Calculated properties

When Ga substituting for Zn in MgHfZn2 in Fm-3m (1 in 16) is calculated with GAM, the near-Fermi-level density of states (DOS, window half-width ≈ 0.4 eV) is 0.410 states/eV per atom.